DFT results

We ran rev-vdW-DF2 on a single H adatom on clean NiSi(010) (Pnma setting with b as the shortest axis) (remark: not checked against measurements; probably depends on the cell's size; the thin slab distorts; the surface is metastable, as it has a lower form) and found that its adsorption energy relative to the free atom (negative = bound) is -2.932 eV.